We ran r2SCAN on SrMgPd2Si2 (P-3m1) and found that its optical absorption per unit volume of a small spherical particle in water between 400 and 700 nm is 33 μm²/μm³ and its optical absorption per unit volume of a small spherical particle in water between 700 and 1350 nm is 3.3 μm²/μm³.

We ran r2SCAN on Pu$_{2}$AsS (R$\bar{3}$m, #166) and found that its optical absorption per unit volume of a small spherical particle in water between 400 and 700 nm is 18 μm²/μm³ and its optical absorption per unit volume of a small spherical particle in water between 700 and 1350 nm is 6.8 μm²/μm³.

When Sr2PdIn6 (P-3m1) is calculated with r2SCAN, the optical absorption per unit volume of a small spherical particle in water between 400 and 700 nm is 21 μm²/μm³ and the optical absorption per unit volume of a small spherical particle in water between 700 and 1350 nm is 3.5 μm²/μm³.

When Ba2MgNbO6 (Fm-3m) is calculated with r2SCAN, the optical absorption per unit volume of a small spherical particle in water between 400 and 700 nm is 0.71 μm²/μm³ and the optical absorption per unit volume of a small spherical particle in water between 700 and 1350 nm is 8.9 μm²/μm³.

When Ba$_{2}$FeInO$_{6}$ (Fm$\bar{3}$m, #225) is calculated with r2SCAN+U, the optical absorption per unit volume of a small spherical particle in water between 400 and 700 nm is 13 μm²/μm³ and the optical absorption per unit volume of a small spherical particle in water between 700 and 1350 nm is 14 μm²/μm³.

When MgAu$_{2}$Zn$_{2}$ (I4/mmm, #139) is calculated with r2SCAN, the optical absorption per unit volume of a small spherical particle in water between 400 and 700 nm is 16 μm²/μm³ and the optical absorption per unit volume of a small spherical particle in water between 700 and 1350 nm is 2.6 μm²/μm³.

When ScNbFe$_{4}$ (F$\bar{4}$3m, #216) is calculated with r2SCAN, the optical absorption per unit volume of a small spherical particle in water between 400 and 700 nm is 12 μm²/μm³ and the optical absorption per unit volume of a small spherical particle in water between 700 and 1350 nm is 3.5 μm²/μm³.

We ran r2SCAN on Sc$_{4}$GaPSe$_{2}$ (P2/m, #10) and found that its optical absorption per unit volume of a small spherical particle in water between 400 and 700 nm is 18 μm²/μm³ and its optical absorption per unit volume of a small spherical particle in water between 700 and 1350 nm is 8.4 μm²/μm³.

When LaY5Cu4 (P4/mmm) is calculated with r2SCAN, the optical absorption per unit volume of a small spherical particle in water between 400 and 700 nm is 29 μm²/μm³ and the optical absorption per unit volume of a small spherical particle in water between 700 and 1350 nm is 5.8 μm²/μm³.

When Ni$_{4}$InSb (Cmcm, #63) is calculated with r2SCAN, the optical absorption per unit volume of a small spherical particle in water between 400 and 700 nm is 19 μm²/μm³ and the optical absorption per unit volume of a small spherical particle in water between 700 and 1350 nm is 3.9 μm²/μm³.

When La$_{2}$GaSi$_{2}$ (Immm, #71) is calculated with r2SCAN, the optical absorption per unit volume of a small spherical particle in water between 400 and 700 nm is 13 μm²/μm³ and the optical absorption per unit volume of a small spherical particle in water between 700 and 1350 nm is 4.5 μm²/μm³.

We ran r2SCAN on W$_{2}$Pd$_{3}$Pt$_{4}$ (C2/m, #12) and found that its optical absorption per unit volume of a small spherical particle in water between 400 and 700 nm is 6.3 μm²/μm³ and its optical absorption per unit volume of a small spherical particle in water between 700 and 1350 nm is 2.8 μm²/μm³.

We ran r2SCAN on Ti$_{2}$NbRh$_{5}$ (Pbam, #55) and found that its optical absorption per unit volume of a small spherical particle in water between 400 and 700 nm is 7.7 μm²/μm³ and its optical absorption per unit volume of a small spherical particle in water between 700 and 1350 nm is 3.4 μm²/μm³.

We ran r2SCAN on TiCrRuGa (F$\bar{4}$3m, #216) and found that its optical absorption per unit volume of a small spherical particle in water between 400 and 700 nm is 6.8 μm²/μm³ and its optical absorption per unit volume of a small spherical particle in water between 700 and 1350 nm is 1.7 μm²/μm³.

We ran r2SCAN on C14 Ta$_{2}$Ni$_{3}$Si and found that its optical absorption per unit volume of a small spherical particle in water between 400 and 700 nm is 13 μm²/μm³ and its optical absorption per unit volume of a small spherical particle in water between 700 and 1350 nm is 3.8 μm²/μm³.

When La2RhPd3Sn4 (P-4m2) is calculated with r2SCAN, the optical absorption per unit volume of a small spherical particle in water between 400 and 700 nm is 23 μm²/μm³ and the optical absorption per unit volume of a small spherical particle in water between 700 and 1350 nm is 6.9 μm²/μm³.